First-principles data

Compound & Space group & Case & Theory & Result \\
\hline
Ta3MoCo3Al & P-6m2 & - & PET-OMat-S (machine-learned potential) & lowest optical phonon at the zone centre (negative if imaginary) 41.41 cm⁻¹ \\
Be3Hg5S7Se & P3m1 & - & DFT (PBEsol) & volume 21.3 Å³/atom \\
K2NiH4 & I4/mmm & on the lattice of Rb2NiH4 & HSE06 hybrid DFT & calculated band gap 2.89 eV \\
ZnGeSb2 & R3m & - & M11-L & density of states within about 0.2 eV of the Fermi level 0.187 states/eV per atom; mean Fermi velocity 4.085 10⁵ m/s \\
MnNi14Sn & P4/mmm & - & HSE06 hybrid DFT & calculated band gap 0.00 eV \\
PtN2O2 & R-3m & +1.2% uniaxial strain along [1-100] & rev-vdW-DF2 & volume 13.8 Å³/atom \\
Ca3HfTiO7 & I4mm & - & r2SCAN meta-GGA & electron effective mass 0.71 m_e \\
orthorhombic MnCoSi & Pnma & +3% biaxial strain in the (001) plane, other dimensions held & AM05+SOC & magnetic moment 1.17 μB/atom \\
CaAuAs & P-6m2 & - & DFT (PBEsol) & volume 22.2 Å³/atom \\
FePt2Ni & P4/mmm & +6.75% shear strain between [110] and [001] & r2SCAN+SOC & magnetic moment 1.26 μB/atom \\
Co3CuNi4 & P4/mmm & - & r2SCAN meta-GGA & density of states within about 0.2 eV of the Fermi level 0.747 states/eV per atom; spin polarisation near the Fermi level -60.02 %; largest spin moment on one atom 1.934 μB \\
Ga3AlP2SbAs & P1 & at 1 GPa & ωB97X & calculated band gap 5.28 eV \\